DFT results

At the r2SCAN molecular dynamics level, the recoil ejection of H from the surface of initially bare Si(100), with buckled dimers (p(2×2)), then modified (added HBr: 6.8 per nm²) (kick along the outward normal to the H atom, which has 1 H-Si bond to the surface and lies 1.61 Å below the highest atom, 1.18 nm² cell at 0 K) (remark: not checked against measurements) shows an estimated outward kinetic energy of the ejected H atom after a recoil of 4.032 eV of 0.21 eV, an estimated outward kinetic energy of the ejected H atom after a recoil of 4.202 eV of 0.42 eV, an estimated outward kinetic energy of the ejected H atom after a recoil of 4.564 eV of 0.82 eV and an estimated outward kinetic energy of the ejected H atom after a recoil of 5.383 eV of 1.67 eV.